{"compound": "PtRh3Cu2Al10", "space_group": "Amm2", "system": "on the lattice of Ag3PtCu2Al10", "method": "PBEsol", "D(E) averaged from about 0.4 eV below to about 0.4 eV above EF [states/eV per atom]": 0.397}
{"compound": "MnPtCu2", "space_group": "P4/mmm", "system": "at 7.5 GPa", "method": "PBEsol", "D(E) averaged from about 0.2 eV below to about 0.2 eV above EF [states/eV per atom]": 0.371, "mean magnitude of the group velocity on the Fermi surface [10⁵ m/s]": 4.815, "spin polarization near EF [%]": -24.70, "maximum spin magnetic moment on a single atom [μB]": 3.741, "mL (most magnetic element) [μB]": 0.011}
{"compound": "C12H12Cl4N2Ni", "space_group": "P-1", "system": "on the lattice of C12H12Cl4N2Pd", "method": "HSE06+D3(BJ)", "calculated smallest valence-to-conduction band gap at the same k-point [eV]": 2.304}
{"compound": "KOsOBr4", "space_group": "C2/m", "system": "-0.8% uniaxial strain along [001]", "method": "r2SCAN+D3(BJ)", "length of lattice vector a [Å]": 13.04, "unit cell dimension b [Å]": 3.706, "c-axis lattice parameter [Å]": 7.629, "D_calc [g/cm³]": 5.340, "nearest-neighbor distance averaged over all atoms [Å]": 2.429, "shortest Br–neighbor distance in the first coordination shell [Å]": 2.497}
{"compound": "Pb2Te3", "space_group": "C2/c", "method": "PET-OMAD-S (machine-learned potential)", "bulk modulus K [GPa]": 30}
{"compound": "Ti3Sn", "space_group": "Pm-3m", "system": "+1.6% biaxial strain in the (001) plane", "method": "PBEsol", "volume [Å^3/atom]": 17.4}
{"compound": "Cr2NiPt5", "space_group": "I4/mmm", "method": "r²SCAN", "D_calc [g/cm³]": 16.54, "nearest-neighbor distance averaged over all atoms [Å]": 2.717, "length of lattice vector a [Å]": 5.475, "c-axis lattice parameter [Å]": 7.624, "average distance from the Pt site to its 12 nearest neighbors [Å]": 2.724}
{"compound": "ordered In0.25Al0.75P0.75Sb0.25", "space_group": "Pmm2", "system": "-1% uniaxial strain along [001]", "method": "MACE-MPA-0 (machine-learned potential)", "total energy per atom referenced to zero strain [meV/atom]": 0.462, "uniaxial stress (tension positive) [GPa]": -0.594}
{"compound": "ordered MoS0.5Se1.5", "space_group": "P3m1", "method": "rev-vdW-DF2", "calculated smallest valence-to-conduction band gap at the same k-point [eV]": 1.153}
{"compound": "Hf5Au3", "space_group": "P4/mmm", "method": "r²SCAN", "D(E) averaged from about 0.2 eV below to about 0.2 eV above EF [states/eV per atom]": 0.641, "isotropic shear modulus μ (Hill approximation) [GPa]": 46.16, "isotropic Young's modulus in the Voigt–Reuss–Hill (VRH) scheme [GPa]": 125.2, "elastic stiffness coefficient c11 [GPa]": 202.2, "elastic stiffness coefficient c12 [GPa]": 98.77, "elastic stiffness coefficient c13 [GPa]": 133.7}
{"compound": "ordered Hf2Sc0.5Ga0.5N", "space_group": "P-6m2", "method": "MGGAC", "D(E) averaged from about 0.2 eV below to about 0.2 eV above EF [states/eV per atom]": 0.422}
{"compound": "Pu4SeS3", "space_group": "Pm-3m", "method": "LDA", "magnetic moment [μ_B/atom]": 2.69}